Calculated properties

[DFT-r2SCAN] UZr3C4 in Pm-3m: volume = 13.8 A^3/atom
[DFT-r2SCAN] dolomite-type SrMgC2O6: volume = 11.5 A^3/atom